Q: What does r²SCAN+rVV10 give for Rb2MgHf2Se6 (C2/m)?
A: The electrons per atom (filled shells, Rb 4p) is 6.0, the band centre from the valence band top (filled shells, Rb 4p) is -11.01 eV, the electrons per atom (filled shells, Hf 5d) is 2.6, the electrons per atom (filled shells, Se 4p) is 4.9 and the band centre from the valence band top (filled shells, Se 4p) is -2.16 eV.

Q: What does DFT-r2SCAN give for IrZrSb (#216)?
A: The electrons per atom (filled shells, Zr 4d) is 3.0, the band centre from the valence band top (filled shells, Zr 4d) is -2.16 eV, the electrons per atom (filled shells, Ir 5d) is 8.1, the band centre from the valence band top (filled shells, Ir 5d) is -2.73 eV, the electrons per atom (filled shells, Sb 5s) is 1.5 and the band centre from the valence band top (filled shells, Sb 5s) is -10.01 eV.

Q: What does DFT-r2SCAN give for Mg3UN4 (I4/mmm)?
A: The electrons per atom (filled shells, U 6d) is 2.2, the band centre from the valence band top (filled shells, U 6d) is -3.98 eV, the electrons per atom (filled shells, U 5f) is 2.7, the band centre from the valence band top (filled shells, U 5f) is -1.99 eV, the electrons per atom (filled shells, N 2p) is 4.3 and the band centre from the valence band top (filled shells, N 2p) is -2.62 eV.

Q: What does r²SCAN+rVV10 give for C<sub>16</sub>H<sub>12</sub>N<sub>2</sub>O<sub>2</sub> (#2)?
A: The electrons per atom (filled shells, C 2p) is 2.7, the band centre from the valence band top (filled shells, C 2p) is -5.19 eV, the electrons per atom (filled shells, H 1s) is 0.7, the band centre from the valence band top (filled shells, H 1s) is -6.16 eV, the electrons per atom (filled shells, O 2p) is 4.7 and the band centre from the valence band top (filled shells, O 2p) is -3.00 eV.

Q: What does r²SCAN+rVV10 give for Sr<sub>3</sub>Sb<sub>2</sub> (#122)?
A: The electrons per atom (filled shells, Sb 5s) is 1.8, the band centre from the valence band top (filled shells, Sb 5s) is -8.11 eV, the electrons per atom (filled shells, Sb 5p) is 4.9 and the band centre from the valence band top (filled shells, Sb 5p) is -1.23 eV.

Q: What does DFT-r2SCAN give for Mn<sub>9</sub>Mo<sub>2</sub>Hf (#8)?
A: The electrons per atom (filled shells, Hf 5d) is 3.2, the band centre from the Fermi level (filled shells, Hf 5d) is -2.18 eV, the electrons per atom (filled shells, Mo 4d) is 5.4, the band centre from the Fermi level (filled shells, Mo 4d) is -2.15 eV, the electrons per atom (filled shells, Mn 3d) is 5.7 and the band centre from the Fermi level (filled shells, Mn 3d) is -2.79 eV.

Task: estimate the r²SCAN+rVV10 result for NH3SO3 (Pbca).
Answer: electrons per atom (filled shells, N 2p) 4.2, band centre from the valence band top (filled shells, N 2p) -6.41 eV, electrons per atom (filled shells, H 1s) 0.4, band centre from the valence band top (filled shells, H 1s) -7.04 eV, electrons per atom (filled shells, S 3p) 1.4 and band centre from the valence band top (filled shells, S 3p) -6.21 eV

Q: What does DFT-r2SCAN give for Ga<sub>9</sub>Rh<sub>4</sub>La<sub>11</sub> (#65)?
A: The electrons per atom (filled shells, Ga 4s) is 1.2, the band centre from the Fermi level (filled shells, Ga 4s) is -6.00 eV, the electrons per atom (filled shells, Ga 4p) is 2.0 and the band centre from the Fermi level (filled shells, Ga 4p) is -1.65 eV.

Task: estimate the DFT-r2SCAN result for ZnBeSe2 (Cm).
Answer: electrons per atom (filled shells, Zn 3d) 10, band centre from the valence band top (filled shells, Zn 3d) -6.51 eV, electrons per atom (filled shells, Se 4p) 4.8 and band centre from the valence band top (filled shells, Se 4p) -2.75 eV

Q: What does r²SCAN+U+rVV10 give for Rb2CuCl4 (Cmce)?
A: The electrons per atom (filled shells, Rb 4p) is 6.0, the band centre from the valence band top (filled shells, Rb 4p) is -9.17 eV, the electrons per atom (filled shells, Cu 3d) is 9.3, the band centre from the valence band top (filled shells, Cu 3d) is -3.49 eV, the electrons per atom (filled shells, Cl 3p) is 5.7 and the band centre from the valence band top (filled shells, Cl 3p) is -1.80 eV.

Q: What does DFT-r2SCAN give for Zn<sub>4</sub>Ni<sub>5</sub>Mo (#123)?
A: The electrons per atom (filled shells, Mo 4d) is 5.3, the band centre from the Fermi level (filled shells, Mo 4d) is -2.94 eV, the electrons per atom (filled shells, Ni 3d) is 9.0, the band centre from the Fermi level (filled shells, Ni 3d) is -1.87 eV, the electrons per atom (filled shells, Zn 3d) is 10 and the band centre from the Fermi level (filled shells, Zn 3d) is -7.45 eV.

Q: What does DFT-r2SCAN give for Sr2LaRh4Sb3 (P-4m2)?
A: The electrons per atom (filled shells, La 5d) is 2.4, the band centre from the Fermi level (filled shells, La 5d) is -2.75 eV, the electrons per atom (filled shells, La 4f) is 0.3, the band centre from the Fermi level (filled shells, La 4f) is -2.03 eV, the electrons per atom (filled shells, Rh 4d) is 8.6 and the band centre from the Fermi level (filled shells, Rh 4d) is -2.42 eV.

Q: What does DFT-r2SCAN give for Au<sub>5</sub>La (#216)?
A: The electrons per atom (filled shells, La 5d) is 2.3, the band centre from the Fermi level (filled shells, La 5d) is -3.36 eV, the electrons per atom (filled shells, La 4f) is 0.2, the band centre from the Fermi level (filled shells, La 4f) is -2.86 eV, the electrons per atom (filled shells, Au 5d) is 9.7 and the band centre from the Fermi level (filled shells, Au 5d) is -4.67 eV.

Task: estimate the r²SCAN+rVV10 result for Cm<sub>2</sub>Sb (#139).
Answer: electrons per atom (filled shells, Sb 5p) 3.5 and band centre from the Fermi level (filled shells, Sb 5p) -3.16 eV

Task: estimate the DFT-r2SCAN result for NaGdN<sub>4</sub>H<sub>8</sub> (#15).
Answer: electrons per atom (filled shells, Gd 5d) 1.2, band centre from the valence band top (filled shells, Gd 5d) -2.35 eV, electrons per atom (filled shells, Gd 4f) 7.1, band centre from the valence band top (filled shells, Gd 4f) -2.74 eV, electrons per atom (filled shells, N 2p) 4.4 and band centre from the valence band top (filled shells, N 2p) -2.76 eV

Q: What does DFT-r2SCAN give for Pd<sub>3</sub>Ag<sub>2</sub>Se<sub>6</sub> (#12)?
A: The electrons per atom (filled shells, Ag 4d) is 9.8, the band centre from the Fermi level (filled shells, Ag 4d) is -4.19 eV, the electrons per atom (filled shells, Pd 4d) is 8.8, the band centre from the Fermi level (filled shells, Pd 4d) is -3.67 eV, the electrons per atom (filled shells, Se 4p) is 4.4 and the band centre from the Fermi level (filled shells, Se 4p) is -3.54 eV.